Computed values

Q: What does DFT-LDA give for AgZnGaS₃ [Cm] (-1% (001) biaxial strain)?
A: The hole effective mass mh* harmonically averaged over directions is 1.053 mₑ.